First-principles data

Compound, System, Functional, Remark, Result
InGaZnO₄ in the amorphous state, "Ga atom (bonded to 4 O; 3.48 Å from the defect) at an O vacancy (charge 0; the missing O was bonded to 3 In and 1 Ga; nearest metals In at 1.7 Å, In at 2.2 Å, Ga at 2.2 Å, In at 2.3 Å and Ga at 3.5 Å)", LAK on r²SCAN geometries, such values missed their lab check; a learned potential made the glass; it may ionize in a larger cell, quadrupole coupling C_Q of ⁷¹Ga 23.5 MHz
Ga₂O₃ in the amorphous state, "Ga atom (bonded to 4 O; 2.78 Å from the defect) at interstitial H (charge +1; as a hydroxyl; nearest metals Ga at 2.4 Å, Ga at 2.5 Å, Ga at 2.8 Å, Ga at 3.3 Å and Ga at 3.3 Å)", HSE06 on r²SCAN geometries, such values missed their lab check; a learned potential made the glass; includes a lasting rearrangement of the glass, quadrupole coupling C_Q of ⁷¹Ga 14.5 MHz
amorphous In-Ga oxide (In:Ga = 1:1), "Ga atom (neighbours O at 1.89, 1.93, 1.95, 2.07 and 2.31 Å; H at 1.70 Å; nearest metal In at 3.21 Å; 1.7 Å from the defect) at interstitial H (charge -1; as H on metal; nearest metals Ga at 1.7 Å, In at 2.0 Å, Ga at 2.7 Å, In at 3.3 Å and In at 3.3 Å)", HSE06 on r²SCAN geometries, "such values missed their lab check; a learned potential made the glass; usually not the lowest form at this charge; the sign means little, as η is near 1", quadrupole coupling C_Q of ⁷¹Ga -18.0 MHz; field-gradient asymmetry η 0.93
amorphous oxide of In and Ga in the atomic ratio 2:1, "Ga atom (bonded to 6 O; 3.96 Å from the defect) at interstitial H (charge -1; as H on metal; nearest metals In at 1.8 Å, In at 2.2 Å, Ga at 2.3 Å, In at 2.6 Å and Ga at 3.5 Å)", r²SCAN, such values missed their lab check; a learned potential made the glass; usually not the lowest form at this charge, quadrupole coupling C_Q of ⁷¹Ga -17.0 MHz; field-gradient asymmetry η 0.86